We ran r²SCAN on the (100) surface of high-temperature Ru₂Ge₃ (Ge-terminated, with 2 Ru beneath and, on the other side, Ge-terminated, with Ge and 2 Ru beneath) and found that its mean surface energy is 2.04 J/m² and its mean tensile surface stress averaged over directions is 2.4 N/m.